Computed values

AlZnNO (Pmc21), Cl at the O position, site fraction 1/8; AM05 (remark: doubtful: it includes the strain energy of another functional's geometry); substitutional energy 5.06 eV
InTi3N (R-3m), Cd at the Ti position, site fraction 1/21; DFT-PBEsol; substitutional energy 2.74 eV
Al4Ba (I4/mmm), Si at the Al position (5-fold site), -1.5% biaxial strain in the (001) plane, 1/20 doping; r2SCAN+D4 (remark: doubtful: it includes the strain energy of another functional's geometry); substitutional energy 0.00 eV
AlIn2PSb2 (Cm), Ga at the Al position (next to 2 P and 2 Sb), site fraction 1/6; rev-vdW-DF2 (remark: doubtful: it includes the strain energy of another functional's geometry); substitutional energy 0.32 eV